Q: What does ωB97X-D3(BJ) give for the homogeneous gas reaction in which CuI oxidatively adds CH3CH2I to afford Cu(C2H5)I2?
A: The Hirshfeld atomic charge on copper in reactant 1 is 0.36 e, the reacting C-I bond distance in reactant 2 is 2.13 angstrom, the Mayer bond index for the C-I bond that reacts in the second reactant is 1.03 and the Hirshfeld stockholder charge on the C atom where the second reactant reacts is -0.08 e.